## non-crystalline In–Ga–Zn oxide with [In]:[Ga]:[Zn] = 2:1:3, O atom (bonded to 1 In and 3 Zn; 3.67 Å from the defect) at interstitial H (charge -1; as H on metal; nearest metals In at 1.8 Å, Ga at 1.9 Å, Zn at 2.5 Å, Zn at 3.2 Å and In at 3.3 Å)
HSE06 on r2SCAN geometries results
remark: such values missed their lab check; a learned potential made the glass; usually not the lowest form at this charge; includes a lasting rearrangement of the glass; the sign means little, as η is near 1
quadrupole coupling C_Q of ¹⁷O: -2.29 MHz

## amorphous In-Ga-Zn oxide (In:Ga:Zn = 2:1:1), O atom (bonded to 1 In and 2 Ga; 3.87 Å from the defect) at an O vacancy with one H 2.3 Å away (charge -1; as H on metal; the missing O was bonded to 1 In, 1 Ga and 1 Zn; the metals nearest to the vacant site are Ga at 1.6 Å, In at 1.8 Å, Zn at 2.6 Å, Zn at 2.9 Å and Ga at 3.4 Å)
HSE06 on r2SCAN geometries results
remark: such values missed their lab check; a learned potential made the glass; metals trap two of the electrons, and in HSE06 such forms are almost never as stable as charge +1
quadrupole coupling C_Q of ¹⁷O: 5.19 MHz

## non-crystalline Ga2O3, O atom (bonded to 3 Ga; 3.94 Å from the defect) at interstitial H (charge -1; as a hydroxyl; nearest metals Ga at 2.5 Å, Ga at 2.6 Å, Ga at 3.1 Å, Ga at 3.1 Å and Ga at 3.2 Å)
DFT-r2SCAN results
remark: such values missed their lab check; a learned potential made the glass; metals trap two of the electrons; includes a lasting rearrangement of the glass
quadrupole coupling C_Q of ¹⁷O: 5.77 MHz
field-gradient asymmetry η: 0.43

## amorphous indium gallium oxide with an atomic In:Ga ratio of 3:1, O atom (bonded to 4 In; 2.86 Å from the defect) at an O vacancy (charge 0; the missing O was bonded to 3 In and 1 Ga; nearest metals In at 1.5 Å, In at 2.4 Å, Ga at 2.5 Å, In at 2.6 Å and In at 2.8 Å)
DFT-r2SCAN results
remark: such values missed their lab check; a learned potential made the glass; it may ionize in a larger cell; includes a lasting rearrangement of the glass
quadrupole coupling C_Q of ¹⁷O: 3.04 MHz
field-gradient asymmetry η: 0.26

## amorphous indium zinc oxide with an atomic In:Zn ratio of 1:1, O atom (bonded to 3 In and 1 Zn at 1.95 to 2.22 Å), defect-free, melt-quenched sample 7
HSE06 on r2SCAN geometries results
remark: such values missed their lab check; a learned potential made the glass
quadrupole coupling C_Q of ¹⁷O: 3.33 MHz

## amorphous indium zinc oxide with an atomic In:Zn ratio of 2:1, O atom (bonded to 2 In and 2 Zn; 3.45 Å from the defect) at an O vacancy (charge +2; the missing O was bonded to 3 In and 1 Zn; nearest metals In at 2.3 Å, Zn at 2.4 Å, In at 2.7 Å, In at 2.8 Å and In at 3.0 Å)
HSE06 on r2SCAN geometries results
remark: such values missed their lab check; a learned potential made the glass; includes a lasting rearrangement of the glass
quadrupole coupling C_Q of ¹⁷O: -2.78 MHz

## amorphous indium gallium oxide with an atomic In:Ga ratio of 1:2, O atom (bonded to 1 In and 2 Ga; 3.53 Å from the defect) at an O vacancy (charge +2; the missing O was bonded to 1 In and 2 Ga; nearest metals Ga at 2.0 Å, Ga at 2.3 Å, In at 2.5 Å, Ga at 2.9 Å and Ga at 3.1 Å)
DFT-r2SCAN results
remark: such values missed their lab check; a learned potential made the glass
quadrupole coupling C_Q of ¹⁷O: 4.51 MHz
field-gradient asymmetry η: 0.28

## amorphous indium zinc oxide with an atomic In:Zn ratio of 1:2, O atom (bonded to 3 In and 1 Zn; 2.92 Å from the defect) at an O vacancy holding one H (charge -1; as H on metal; the missing O was bonded to 2 In and 2 Zn; nearest metals Zn at 1.9 Å, In at 1.9 Å, Zn at 2.4 Å, In at 2.6 Å and Zn at 3.0 Å)
HSE06 on r2SCAN geometries results
remark: such values missed their lab check; a learned potential made the glass; it may ionize in a larger cell; metals trap two of the electrons, and in HSE06 such forms are almost never as stable as charge +1; the sign means little, as η is near 1
quadrupole coupling C_Q of ¹⁷O: 1.68 MHz

## non-crystalline In–Ga–Zn oxide with [In]:[Ga]:[Zn] = 1:4:1, O atom (bonded to 3 Ga; 2.88 Å from the defect) at an O vacancy holding one H (charge +1; as H on metal; the missing O was bonded to 3 Ga; nearest metals Ga at 1.7 Å, Ga at 1.9 Å, Ga at 2.4 Å, Ga at 3.6 Å and Ga at 3.8 Å)
HSE06 on r2SCAN geometries results
remark: such values missed their lab check; a learned potential made the glass
quadrupole coupling C_Q of ¹⁷O: 5.05 MHz

## amorphous gallium zinc oxide with an atomic Ga:Zn ratio of 1:1, O atom (bonded to 2 Ga and 1 Zn; 2.76 Å from the defect) at interstitial H (charge -1; as H on metal; nearest metals Ga at 1.6 Å, Zn at 1.7 Å, Zn at 2.7 Å, Ga at 2.7 Å and Ga at 3.2 Å)
LAK on r2SCAN geometries results
remark: such values missed their lab check; a learned potential made the glass; usually not the lowest form at this charge; includes a lasting rearrangement of the glass
quadrupole coupling C_Q of ¹⁷O: 5.15 MHz

## amorphous In-Ga-Zn oxide (In:Ga:Zn = 1:3:6), O atom (bonded to 2 Ga and 2 Zn at 1.89 to 2.18 Å), defect-free, quenched sample 6
HSE06 on r2SCAN geometries results
remark: such values missed their lab check; a learned potential made the glass
quadrupole coupling C_Q of ¹⁷O: -1.79 MHz

## amorphous indium zinc oxide with an atomic In:Zn ratio of 1:5, O atom (bonded to 2 In and 2 Zn; 2.88 Å from the defect) at an O vacancy holding one H (charge -1; as H on metal; the missing O was bonded to 1 In and 3 Zn; nearest metals Zn at 1.7 Å, Zn at 1.9 Å, In at 2.1 Å, Zn at 2.6 Å and Zn at 2.9 Å)
LAK on r2SCAN geometries results
remark: such values missed their lab check; a learned potential made the glass; it may ionize in a larger cell; metals trap two of the electrons, and in HSE06 such forms are almost never as stable as charge +1
quadrupole coupling C_Q of ¹⁷O: -1.41 MHz

## amorphous indium zinc oxide with an atomic In:Zn ratio of 5:1, O atom (bonded to 3 In and 1 Zn; 4.00 Å from the defect) at an O vacancy holding one H (charge -1; as H on metal; the missing O was bonded to 4 In; nearest metals In at 1.9 Å, In at 2.0 Å, In at 2.3 Å, In at 2.9 Å and Zn at 3.7 Å)
DFT-r2SCAN results
remark: such values missed their lab check; a learned potential made the glass; it may ionize in a larger cell; metals trap two of the electrons, and in HSE06 such forms are almost never as stable as charge +1; the sign means little, as η is near 1
quadrupole coupling C_Q of ¹⁷O: -1.73 MHz
field-gradient asymmetry η: 0.90

## amorphous In-Ga oxide (In:Ga = 1:5), O atom (bonded to 3 Ga; 3.67 Å from the defect) at interstitial H (charge +1; as a hydroxyl; nearest metals Ga at 2.4 Å, In at 2.6 Å, Ga at 2.7 Å, Ga at 2.9 Å and Ga at 3.0 Å)
LAK on r2SCAN geometries results
remark: such values missed their lab check; a learned potential made the glass
quadrupole coupling C_Q of ¹⁷O: 4.08 MHz

## amorphous gallium zinc oxide with an atomic Ga:Zn ratio of 5:1, O atom (bonded to 3 Ga; 3.67 Å from the defect) at interstitial H (charge -1; as H on metal; nearest metals Zn at 1.6 Å, Ga at 1.8 Å, Ga at 2.7 Å, Ga at 2.8 Å and Ga at 2.8 Å)
HSE06 on r2SCAN geometries results
remark: such values missed their lab check; a learned potential made the glass; usually not the lowest form at this charge
quadrupole coupling C_Q of ¹⁷O: 5.72 MHz

## amorphous In-Ga-Zn oxide (In:Ga:Zn = 3:2:1), O atom (bonded to 2 In and 1 Ga; 3.05 Å from the defect) at an O vacancy holding one H (charge +1; as H on metal; the missing O was bonded to 2 In and 1 Ga; nearest metals In at 1.9 Å, In at 2.1 Å, Ga at 2.7 Å, Ga at 3.1 Å and Ga at 3.4 Å)
HSE06 on r2SCAN geometries results
remark: such values missed their lab check; a learned potential made the glass
quadrupole coupling C_Q of ¹⁷O: 4.80 MHz

## amorphous In-Ga oxide (In:Ga = 2:1), O atom (bonded to 3 In and 1 Ga at 1.85 to 2.54 Å), defect-free, quenched sample 7
HSE06 on r2SCAN geometries results
remark: such values missed their lab check; a learned potential made the glass
quadrupole coupling C_Q of ¹⁷O: 3.65 MHz

## amorphous In-Ga-Zn oxide (In:Ga:Zn = 2:1:2), O atom (bonded to 2 In and 1 Ga at 1.85 to 2.25 Å), defect-free, quenched sample 7
DFT-r2SCAN results
remark: such values missed their lab check; a learned potential made the glass
quadrupole coupling C_Q of ¹⁷O: 4.59 MHz
field-gradient asymmetry η: 0.49

## non-crystalline In–Ga–Zn oxide with [In]:[Ga]:[Zn] = 2:3:1, O atom (bonded to 3 In and 1 Zn; 3.96 Å from the defect) at an O vacancy (charge +2; the missing O was bonded to 3 In and 1 Ga; nearest metals In at 2.4 Å, In at 2.4 Å, In at 2.5 Å, Ga at 2.6 Å and Ga at 2.6 Å)
DFT-r2SCAN results
remark: such values missed their lab check; a learned potential made the glass; includes a lasting rearrangement of the glass
quadrupole coupling C_Q of ¹⁷O: -1.49 MHz
field-gradient asymmetry η: 0.88

## non-crystalline In2O3, O atom (bonded to 3 In; 3.83 Å from the defect) at an O vacancy with one H 2.1 Å away (charge -1; as H on metal; the missing O was bonded to 3 In; the metals nearest to the vacant site are In at 1.6 Å, In at 1.8 Å, In at 2.1 Å, In at 3.6 Å and In at 3.8 Å)
DFT-r2SCAN results
remark: such values missed their lab check; a learned potential made the glass; it may ionize in a larger cell; metals trap two of the electrons, and in HSE06 such forms are almost never as stable as charge +1
quadrupole coupling C_Q of ¹⁷O: 4.81 MHz
field-gradient asymmetry η: 0.45

## non-crystalline In–Ga–Zn oxide with [In]:[Ga]:[Zn] = 1:2:1, O atom (bonded to 1 In and 2 Ga; to 2 Ga and 1 Zn without the defect; 3.03 Å from the defect) at interstitial H (charge +1; as a hydroxyl; nearest metals Ga at 2.5 Å, Zn at 2.5 Å, Zn at 2.6 Å, In at 2.8 Å and Ga at 3.0 Å)
HSE06 on r2SCAN geometries results
remark: such values missed their lab check; a learned potential made the glass
quadrupole coupling C_Q of ¹⁷O: 6.09 MHz

## non-crystalline In–Ga–Zn oxide with [In]:[Ga]:[Zn] = 10:1:1, O atom (bonded to 2 In and 1 Zn; 2.88 Å from the defect) at an O vacancy holding one H (charge +1; as H on metal; the missing O was bonded to 3 In and 1 Zn; nearest metals In at 2.2 Å, In at 2.3 Å, Zn at 2.7 Å, In at 2.7 Å and Zn at 3.6 Å)
LAK on r2SCAN geometries results
remark: such values missed their lab check; a learned potential made the glass
quadrupole coupling C_Q of ¹⁷O: -5.44 MHz

## amorphous Ga-Zn oxide (Ga:Zn = 1:2), O atom (bonded to 1 Ga and 3 Zn; 3.23 Å from the defect) at an O vacancy with one H 2.8 Å away (charge -1; as H on metal; the missing O was bonded to 3 Ga; the metals nearest to the vacant site are Ga at 1.5 Å, Ga at 1.6 Å, Ga at 2.5 Å, Zn at 3.3 Å and Zn at 3.7 Å)
LAK on r2SCAN geometries results
remark: such values missed their lab check; a learned potential made the glass; metals trap two of the electrons, and in HSE06 such forms are almost never as stable as charge +1
quadrupole coupling C_Q of ¹⁷O: -1.95 MHz

## amorphous gallium zinc oxide with an atomic Ga:Zn ratio of 2:1, O atom (bonded to 3 Ga; 2.62 Å from the defect) at an O vacancy holding one H (charge -1; as H on metal; the missing O was bonded to 3 Ga; nearest metals Ga at 1.2 Å, Ga at 1.8 Å, Ga at 2.8 Å, Ga at 2.9 Å and Zn at 3.5 Å)
HSE06 on r2SCAN geometries results
remark: such values missed their lab check; a learned potential made the glass; metals trap two of the electrons
quadrupole coupling C_Q of ¹⁷O: 5.37 MHz

## amorphous Ga-Zn oxide (Ga:Zn = 1:5), O atom (bonded to 4 Zn; 3.38 Å from the defect) at an O vacancy holding one H (charge -1; as H on metal; the missing O was bonded to 4 Zn; nearest metals Zn at 1.6 Å, Zn at 1.8 Å, Zn at 1.8 Å, Zn at 2.5 Å and Zn at 3.4 Å)
HSE06 on r2SCAN geometries results
remark: such values missed their lab check; a learned potential made the glass; metals trap two of the electrons, and in HSE06 such forms are almost never as stable as charge +1
quadrupole coupling C_Q of ¹⁷O: -1.67 MHz

## amorphous In-Ga-Zn oxide (In:Ga:Zn = 1:1:2), O atom (neighbours Ga at 1.80 Å (which has 4 O), Ga at 1.87 Å (4 O), In at 2.13 Å (6 O); 2.96 Å from the defect) at an O vacancy holding one H (charge +1; as H on metal; the missing O was bonded to 1 Ga and 3 Zn; nearest metals Zn at 1.8 Å, Zn at 1.8 Å, Zn at 2.2 Å, Ga at 2.7 Å and Zn at 3.3 Å)
HSE06 on r2SCAN geometries results
remark: such values missed their lab check; a learned potential made the glass
quadrupole coupling C_Q of ¹⁷O: 5.74 MHz
field-gradient asymmetry η: 0.44

## non-crystalline In–Ga–Zn oxide with [In]:[Ga]:[Zn] = 5:1:6, O atom (bonded to 2 In, 1 Ga and 1 Zn; 2.31 Å from the defect) at interstitial H (charge -1; as a hydroxyl; nearest metals Zn at 2.4 Å, Zn at 2.4 Å, In at 2.6 Å, In at 2.7 Å and Ga at 3.1 Å)
LAK on r2SCAN geometries results
remark: such values missed their lab check; a learned potential made the glass; it may ionize in a larger cell; metals trap two of the electrons, and in HSE06 such forms are almost never as stable as charge +1
quadrupole coupling C_Q of ¹⁷O: -2.40 MHz

## amorphous indium zinc oxide with an atomic In:Zn ratio of 1:3, O atom (bonded to 2 In and 2 Zn; 3.89 Å from the defect) at an O vacancy holding two H (charge +2; as one H on metal and a hydroxyl; the missing O was bonded to 3 In and 1 Zn; nearest metals Zn at 1.7 Å, In at 2.0 Å, In at 2.6 Å, In at 3.0 Å and In at 3.6 Å)
HSE06 on r2SCAN geometries results
remark: such values missed their lab check; a learned potential made the glass
quadrupole coupling C_Q of ¹⁷O: 1.99 MHz

## reduced-density amorphous InGaZnO4 (ρ = 5.53 g cm⁻³), O atom (bonded to 2 Ga and 1 Zn; 3.31 Å from the defect) at an O vacancy holding one H (charge -1; as H on metal; the missing O was bonded to 1 Ga and 2 Zn; nearest metals Zn at 1.2 Å, Zn at 1.8 Å, Ga at 1.9 Å, Zn at 3.3 Å and Ga at 3.8 Å)
HSE06 on r2SCAN geometries results
remark: such values missed their lab check; a learned potential made the glass; it may ionize in a larger cell; metals trap two of the electrons, and in HSE06 such forms are almost never as stable as charge +1
quadrupole coupling C_Q of ¹⁷O: 4.60 MHz

## non-crystalline In–Ga–Zn oxide with [In]:[Ga]:[Zn] = 5:1:3, O atom (bonded to 1 In, 1 Ga and 2 Zn at 1.86 to 2.16 Å), defect-free, melt-quenched sample 5
HSE06 on r2SCAN geometries results
remark: such values missed their lab check; a learned potential made the glass
quadrupole coupling C_Q of ¹⁷O: -2.11 MHz